{"compound": "wurtzite CdO", "space_group": "P63mc", "method": "Boltzmann equation in the hybrid HSE06", "share of the lattice thermal conductivity that is tunnelling between modes at 300 K by the Boltzmann equation in HSE06 [%]": 0.00, "ratio of the best direction's lattice thermal conductivity to the worst's at 300 K by the Boltzmann equation in HSE06": 1.30, "lattice thermal conductivity in its worst direction at 300 K by the Boltzmann equation in HSE06 [W/(m K)]": 18.92, "mean width of the phonons, as a share of their frequency, at 300 K by the Boltzmann equation in HSE06 [%]": 1.10, "mean lattice thermal conductivity in HSE06 at 300 K [W/(m K)]": 20.8}
{"compound": "BaCu3Se3(221) surface", "space_group": "Pm-3n", "method": "r2SCAN meta-GGA", "surface energy [J/m2]": 0.37}
{"compound": "BaGa(BO3)F2(0001) surface", "space_group": "P-62c", "method": "r2SCAN meta-GGA", "surface energy [J/m2]": 0.62}
{"compound": "Mg3TeSe2", "space_group": "Cmc21", "system": "(310) surface", "method": "r2SCAN meta-GGA", "surface energy [J/m2]": 0.44}
{"compound": "HgCrTeO6", "space_group": "C2/c", "method": "HSE06 hybrid DFT", "calculated least direct gap [eV]": 2.91, "calculated band gap with spin-orbit coupling [eV]": 2.86}
{"compound": "LiLa2MoO6", "space_group": "P21/c", "method": "r²SCAN+U", "bulk modulus [GPa]": 102}
{"compound": "BaZnGa", "space_group": "P-6m2", "method": "r2SCAN meta-GGA", "remark": "the magnetic order is undecided", "magnetic moment [μB/atom]": 0.07}
{"compound": "CaIr2P2", "space_group": "P3221", "method": "HSE06 hybrid DFT", "calculated band gap [eV]": 0.72}
{"compound": "Li2Pt", "space_group": "P6/mmm", "method": "r²SCAN, harmonic", "lowest optical phonon at Γ (negative if imaginary) by r2SCAN [cm⁻¹]": -65, "highest phonon at Γ without the LO shift by r2SCAN [cm⁻¹]": 498, "lowest phonon among the waves that double the cell (negative if imaginary) by r2SCAN [cm⁻¹]": 40, "most imaginary phonon (negative, or 0 if there is none) by r2SCAN [cm⁻¹]": -65, "top of the phonon spectrum by r2SCAN [cm⁻¹]": 508}
{"compound": "Y2ZrN3(10-13) surface", "space_group": "P-3m1", "method": "r2SCAN meta-GGA", "surface energy [J/m2]": 1.62}
{"compound": "Hf4AlC2", "space_group": "Cmcm", "method": "isotropic Eliashberg theory in r²SCAN", "superconducting temperature by isotropic Eliashberg theory [K]": 0.1}
{"compound": "In7GaP8", "space_group": "F-43m", "method": "r²SCAN+rVV10", "shear modulus [GPa]": 36, "Young's modulus [GPa]": 92}
{"compound": "AuHg", "space_group": "P63/mmc", "method": "r2SCAN meta-GGA", "density [g/cm³]": 14.38, "energy above competing phases [meV/atom]": -16, "cohesive energy [eV/atom]": 1.97, "states at Fermi level [per eV per atom]": 0.22}
{"compound": "Bi6NpO12", "space_group": "R-3", "system": "temperature: 300", "method": "Boltzmann equation in PET-OMat, on a structure that the potential relaxed and DFT didn't", "mean width of the phonons, as a share of their frequency, at 300 K by the Boltzmann equation in a learned potential [%]": 6.80, "share of the lattice thermal conductivity that is tunnelling between modes at 300 K by the Boltzmann equation in a learned potential [%]": 37.00, "share of the heat-carrying phonons' scattering that is by four-phonon collisions at 300 K by the Boltzmann equation in a learned potential [%]": 17.0, "free path beyond which half of the heat is carried at 300 K by the Boltzmann equation in a learned potential [nm]": 10.3}
{"compound": "SrPd3O6", "space_group": "Cmmm", "method": "r²SCAN+rVV10", "formation energy [eV/atom]": -1.15}
{"compound": "Ca3Ga2Ge3O12", "space_group": "Ia-3d", "method": "r²SCANh", "calculated least direct gap [eV]": 4.98, "density [g/cm³]": 4.87, "energy above competing phases [meV/atom]": -49}
{"compound": "Hf3O", "space_group": "R-3c", "method": "r2SCAN meta-GGA", "formation energy [eV/atom]": -1.46}
{"compound": "Ti4NiC2", "space_group": "Cmcm", "method": "r2SCAN meta-GGA", "bulk modulus [GPa]": 195}
{"compound": "Bi3AsTe6", "space_group": "R3m", "method": "r2SCAN meta-GGA", "formation energy [eV/atom]": -0.18}
{"compound": "V5Ga2C3", "space_group": "R-3m", "method": "r2SCAN meta-GGA", "resistivity at 300 K of a square wire 8 nm wide in r2SCAN, with any correction for spin-orbit coupling [μΩ cm]": 25.5, "Drude lifetime of the electrons at 300 K in r2SCAN, with any correction for spin-orbit coupling [fs]": 17.2, "phonon-limited resistivity at 77 K by Ziman's formula in r2SCAN, with any correction for spin-orbit coupling [μΩ cm]": 1.48, "plasma energy in r2SCAN, with any correction for spin-orbit coupling [eV]": 3.53, "rise of the phonon-limited resistivity with temperature at 300 K in r2SCAN, with any correction for spin-orbit coupling [% per K]": 0.480, "ratio of the highest to the lowest resistivity by direction in r2SCAN, with any correction for spin-orbit coupling": 6.34}
{"compound": "Zr2Se3S3", "space_group": "Pm", "method": "r²SCAN+rVV10", "formation energy [eV/atom]": -1.31}
{"compound": "AgCu2AsS4", "space_group": "I-42m", "method": "Boltzmann equation in r²SCAN", "share of the lattice thermal conductivity that is tunnelling between modes at 300 K by the Boltzmann equation in r2SCAN [%]": 11.46, "ratio of the best direction's lattice thermal conductivity to the worst's at 300 K by the Boltzmann equation in r2SCAN": 1.27, "lattice thermal conductivity in r2SCAN at 300 K in the worst direction [W/(m K)]": 1.06, "mean width of the phonons, as a share of their frequency, at 300 K by the Boltzmann equation in r2SCAN [%]": 4.30, "mean lattice thermal conductivity at 300 K by the Boltzmann equation in r2SCAN [W/(m K)]": 1.25}
{"compound": "SrPd6Sn4(10-10) surface", "space_group": "P-6m2", "method": "r²SCAN+rVV10", "remark": "perhaps lowered by a distortion", "surface energy [J/m2]": 1.25}
{"compound": "Li2BaI4", "space_group": "I-42d", "method": "r2SCAN meta-GGA", "calculated band gap [eV]": 4.47}